Computed values

Task: estimate the r2SCAN-L result for In2MoO8Sb (space group Cmmm) (remark: not the ground state).
Answer: CBM effective mass 0.70 m0

Q: What does DFT-r2SCAN give for Sr2CoO3 (space group Immm) (on the lattice of Ca2CoO3)?
A: The magnetization M is 0.17 μB per atom.

Task: estimate the DFT-HSE06 result for copper molybdate-III (-3% biaxial strain in the (010) plane) (remark: not the ground state).
Answer: magnetization M 0.17 μB per atom

Task: estimate the DFT-PBEsol result for Sc3CoNi2 (space group P4/mmm).
Answer: E_f -0.45 eV per atom

Q: What does r2SCAN+rVV10 give for TaNiSi (space group F-43m)?
A: The E_f is -0.36 eV per atom.

Q: What does HISS give for Hg3MgTe5Zn (space group R3m) (-2.4% uniaxial strain along [11-20])?
A: The computed band gap Eg is 0.78 eV.

Q: What does GW (G0W0 from r2SCAN) give for SSeTi (space group Pnma) (on the lattice of ZrSSe)?
A: The computed band gap Eg is 1.27 eV.

Q: What does DFT-r2SCAN give for LaLu3O6 (space group Pmn21)?
A: The calculated density is 9.742 g/cm3, the mean nearest-neighbour distance is 2.261 angstrom, the cell parameter a is 3.300 angstrom, the b-axis lattice constant is 5.965 angstrom, the cell parameter along the c axis is 13.16 angstrom and the average distance between La and its 6 nearest neighbours is 2.482 angstrom.